DFT results

| Formula | Space group | Theory | Calculated band gap [eV] | experiment |
|---|---|---|---|---|
| MgSnO3 | R3c, #161 | vdW-DF-cx | 2.43 | MgSnO3 (phase not stated): optical gap 3.38 eV (film, direct allowed, spray-deposited from 1:1 Mg:Sn solution, annealed at 500 C, Tauc plot) |
| Hf4TaNb3O18 | P1, #1 | HSE06 hybrid DFT | 3.95 | - |
| CoV2O6 | C2 | HSE06 hybrid DFT | 3.06 | - |
| α-PbSnF4 | P4/nmm | HSE06 hybrid DFT | 4.24 | PbSnF4 (fluorite, Fm-3m): band gap 3.5 eV (quenched to room temperature) |
| MgFe2P2 | Pbcm, #57 | DFT (PBEsol) | 0.00 | - |
| Rb3TaSe5 | P63/m | HSE06 hybrid DFT | 0.00 | - |
| B2AsP | I-42d, #122 | HSE06 hybrid DFT | 1.86 | - |
| Rb2TeBr2Cl4 | I4/m | HSEsol | 2.96 | - |
| filled skutterudite LaRh4P12 | - | DFT (PBE) | 0.00 | - |
| BaAg2PbS4 | I222, #23 | HSE06 hybrid DFT | 0.76 | - |
| HgTcO4 | R-3 | HSE06 hybrid DFT | 3.64 | - |
| NbVO4 | I4_1md, #109 | HSE06+D3 | 2.37 | - |